Simulation summary

According to PET-OMat-S (machine-learned potential), Ru$_{5}$Rh (space group Cmmm) has a cell volume per atom of 14 Å³/atom.
According to BLYP, PtAg$_{2}$I$_{3}$Br (space group Amm2) (remark: doubtful: it includes the strain energy of another functional's geometry) has a formation energy of -0.1 eV per atom.
At the r2SCAN+D3(BJ) level, W$_{3}$NbSe$_{6}$Te$_{2}$ (space group P3m1) shows a cell volume per atom of 22 Å³/atom.
According to PBEsol, ordered Mg$_{0.5}$Zn$_{0.5}$O (space group P3m1) (-3% axial strain in the [11$\bar{2}$0] direction) has a strain energy E$_{s}$ of 4.275 meV/atom and a uniaxial stress (tension positive) of -3.798 GPa.
According to PBEsol, Cu3Ge (space group Pm-3m) (at 9 GPa) has a cell volume per atom of 12 Å³/atom.
At the rev-vdW-DF2 level, Cl (space group Cmce) shows a computed electronic band gap of 2.2 eV.
According to SCAN+rVV10, Au$_{2}$AgPd$_{4}$ (space group C2) (C2 ordered phase) has an electronic density of states near the Fermi level (within about 0.4 eV) of 1.016 states/eV per atom.
According to AK13, HfO2 (space group P42/nmc) (-1.6% uniaxial strain along [110]) has an effective mass of electrons of 0.92 m₀.
At the HSE03 level, potassium lithium tungstate (KLiWO$_{4}$) (space group I$\bar{4}$) (remark: doubtful) shows a directionally averaged hole effective mass (harmonic mean) of 5.678 m₀.
At the TASK level, ErTeBr (space group Pmmn) (on the lattice of ErSeBr) shows a magnetic moment of 1.0 μB/atom.
At the MS2 level, LaCoZn (space group P-62m) (remark: doubtful: it includes the strain energy of another functional's geometry) shows a formation energy of -0.1 eV per atom.
At the GLLB-SC level, cubic SrSnO3 (space group Pm-3m) (-1.5% biaxial strain in the (111) plane) shows an effective mass of electrons of 0.26 m₀.